Computed values

| compound | space group | system | functional | result |
|---|---|---|---|---|
| YMnFeGe2 | - | (100) slab, about 8 Å thick | HSE06 | total magnetic moment per atom 1.2 Bohr magnetons per atom |
| (11-20) AuAg4In surface | #156 | 5.9 Å film | LDA | WF 4.6 eV |
| rhombohedral perovskite BiAlO3 | - | P incorporated on the Al sublattice (PAl), 25% P | r2SCAN | average distance from the impurity site to the 6 nearest atoms 2.471 Å; volume change per atom 17.92 % |
| Mn5Si3-type Y5Si3 | - | Na incorporated on the Si sublattice (NaSi), 16.7% Na | optB88-vdW | density of states N(E) averaged over approximately EF ± 0.4 eV 0.852 states/eV per atom |